{"compound": "SiO₂ on biaxially strained Si₀.₇₅Ge₀.₂₅(110) (in-plane lattice constant of Si)", "system": "Si dangling bond (backed by three Si, a centre of the Pb family) near the interface, 0.7 Å into the Si0.75Ge0.25 from interface 2, total charge 0, reaction: Si-H + H2O → Si-OH + H2", "method": "hybrid DFT (HSE06)", "remark": "one path at one site in one model; the bonds that change differ from those named; the products have a lower arrangement; not checked against measurements", "final-state energy EFS measured from the neutral passivated site and gas-phase H₂O at infinite separation [eV]": 0.95}
{"compound": "unsaturated Si bond on an Si atom bonded to one Ge, one O and one Si near the interface of HfO₂/SiO₂ on Si₀.₅Ge₀.₅(001) with the in-plane lattice constant of Si", "system": "0.4 Å into the Si0.5Ge0.5 from interface 4, the lower (001) face of Si0.5Ge0.5 against SiO2, total charge 0, reaction: Si-H + H2O → Si-OH + H2", "method": "r2SCAN+rVV10", "remark": "one path at one site in one model; the products have a lower arrangement; not checked against measurements", "final-state energy EFS measured from the neutral passivated site and gas-phase H₂O at infinite separation [eV]": -0.60}